Calculated properties

1. monoclinic hafnium oxide, Co_Hf, charge +1, spin 1, about C1 symmetry, nucleus: O with 1 Co at 1.97 Å and 2 Hf at 2.36 to 2.37 Å, 1.97 Å from the atom with the most spin: r2SCAN on HSE06 geometries (remark: a lower, rearranged state exists; the ground state is unsure; in a test radical the isotropic part was over 25% off the all-electron value) isotropic ¹⁷O HFCC -48.7 MHz, b(¹⁷O) in A∥ = a + 2b -57.8 MHz
2. alpha-quartz silica [P3221, No. 154], Hf_Si-V_O associate, charge +1, spin 1/2, about C1 symmetry, nucleus: O with 1 Si at 1.63 Å and 1 Hf at 1.88 Å, 4.57 Å from the atom with the most spin: r2SCAN on HSE06 geometries (remark: this charge is never the stable one; in a test radical the isotropic part was over 25% off the all-electron value) isotropic ¹⁷O HFCC -4.39 MHz, b(¹⁷O) in A∥ = a + 2b -2.82 MHz